rVV10 gives neutral argon at an interstitial site in AlAsSe₃ (#12) (30 atoms per supercell, pure elements as reference) a formation enthalpy of 0.59 eV.

SOGGA gives a neutral vacant silver site (site 3 of 7) in Ag₁₄AuZn (#38) (32 atoms per supercell, pure elements as reference) (remark: doubtful: it includes the strain energy of another functional's geometry) a formation enthalpy of 1.17 eV.

mBEEF predicts that a neutral Se vacancy (site 3 of 7) in In2Ga6Se7S (P3m1) (48-atom cell, from the pure elements) (remark: doubtful: it includes the strain energy of another functional's geometry) has a formation enthalpy of 2.93 eV.

MS-PBEl predicts that neutral oxygen at an interstitial site in Cr₅V₃ (#123) (32-atom supercell, Cr-rich conditions) (remark: doubtful: it includes the strain energy of another functional's geometry) has a formation enthalpy of -0.62 eV.

HSE predicts that neutral interstitial platinum in F₉PdPt₂ (#150) (36 atoms per supercell, pure elements as reference) (remark: doubtful: it includes the strain energy of another functional's geometry) has a formation enthalpy of 0.48 eV.

r²SCAN gives a neutral sodium-on-potassium antisite in Ag₃KNa₂P₂ (#166) (32 atoms per supercell, pure elements as reference) a formation enthalpy of 0.51 eV.

GGA-PBEsol gives a neutral vacant uranium site in B₄UW (#65) (24 atoms per supercell, pure elements as reference) a formation enthalpy of 4.53 eV.

HSE gives a neutral vacant lead site in PbSn₂Te₃ (#71) (30 atoms per supercell, pure elements as reference) (remark: doubtful: it includes the strain energy of another functional's geometry) a formation enthalpy of 1.42 eV.

r2SCAN+rVV10 predicts that a neutral vacant zinc site (site 2 of 2) in MnO₃Zn₂ (#9) (36 atoms per supercell, pure elements as reference) has a formation enthalpy of 3.52 eV.

MACE-MPA-0 (machine-learned potential) predicts that a neutral vacant magnesium site (5-fold site) in CuMg₂O₆Te (#1) (30 atoms per supercell, pure elements as reference) has a formation enthalpy of 7.22 eV.

SevenNet-l3i5 (machine-learned potential) predicts that a neutral vanadium-on-silicon antisite (next to 5 Si, 2 Ti and 3 V) in Si₆Ti₂V (#21) (36 atoms per supercell, pure elements as reference) has a formation enthalpy of 0.16 eV.

r2SCAN+D3(BJ) predicts that a neutral Ir-on-Mg antisite (next to 1 Cu, 2 Ir, 5 La and 4 Mg) in Mg4La2IrCu (Amm2) (24-atom cell, from the pure elements) (remark: doubtful: it includes the strain energy of another functional's geometry) has a formation enthalpy of 0.33 eV.

r2SCAN+SOC predicts that neutral interstitial nitrogen in NTiZr (#12) (36 atoms per supercell, pure elements as reference) (remark: doubtful: it includes the strain energy of another functional's geometry) has a formation enthalpy of -3.83 eV.

GGA-PBEsol predicts that a neutral phosphorus-on-copper antisite in Cu₄La₃O₂P₄ (#139) (26 atoms per supercell, pure elements as reference) has a formation enthalpy of 1.73 eV.

GGA-PBEsol predicts that a neutral antimony-on-arsenic antisite in AsLaSbY (#160) (28 atoms per supercell, pure elements as reference) has a formation enthalpy of 0.72 eV.

r2SCAN+rVV10 gives neutral oxygen at an interstitial site in GeSc₂Te (#166) (28 atoms per supercell, pure elements as reference) a formation enthalpy of -2.94 eV.